{"compound": "2H-AlN", "system": "Cr substitutional on Al, charge -1, spin 2, about C3v symmetry, nucleus: N with 3 Al at 1.86 Å and 1 Cr at 2.03 Å, 2.03 Å from the atom with the most spin", "method": "DD-PBE0 on HSE06 geometries", "isotropic ¹⁴N hyperfine coupling a [MHz]": -2.22, "axial ¹⁴N hyperfine coupling b (A∥ = a + 2b) [MHz]": -0.42, "quadrupole coupling eQVzz/h of ¹⁴N [MHz]": 0.23, "net spin on the atom (in its Voronoi cell) [electrons]": 0.039}
{"compound": "cubic BN", "space_group": "F-43m", "system": "C substitutional on B paired with a C substitutional on B, charge -1, spin 1/2, about C1 symmetry, nucleus: N with 3 B at 1.47 to 1.49 Å, 1.95 Å from the atom with the most spin", "method": "PBEsol on HSE06 geometries", "remark": "this charge is never the stable one", "isotropic ¹⁴N hyperfine coupling a [MHz]": 70.4, "axial ¹⁴N hyperfine coupling b (A∥ = a + 2b) [MHz]": 13.4, "quadrupole coupling eQVzz/h of ¹⁴N [MHz]": -1.16, "net spin on the atom (in its Voronoi cell) [electrons]": 0.238}
{"compound": "wurtzite GaN", "space_group": "P6_3mc", "system": "B substitutional on Ga paired with a Ga interstitial, charge 0, spin 1/2, about Cs symmetry, nucleus: N with 4 Ga at 1.94 to 1.95 Å, 3.74 Å from the atom with the most spin, mean of 2 alike", "method": "r²SCAN on HSE06 geometries", "remark": "in a test radical the isotropic part was over 25% off the all-electron value", "isotropic ¹⁴N hyperfine coupling a [MHz]": 11.2, "axial ¹⁴N hyperfine coupling b (A∥ = a + 2b) [MHz]": 1.43}